{"compound": "karelianite (divanadium trioxide)", "method": "PBEsol", "lattice constant a [Å]": 4.780, "lattice constant c [Å]": 14.24, "density [g/cm³]": 5.297, "mean distance to the nearest neighbour [Å]": 1.949, "shortest distance from V to its first shell of neighbours [Å]": 1.949, "longest distance from V to its first shell of neighbours [Å]": 2.015, "experiment": "a = 4.954, c = 14.008 Å (karelianite), density 4.87 g/cm³ (293 K)"}
{"compound": "BaSrMnWO6", "space_group": "F-43m", "system": "at 8 GPa", "method": "PBEsol", "remark": "doubtful: the k-mesh, or the interpolation on it, may be too coarse", "largest spin moment on one atom [μB]": 2.937}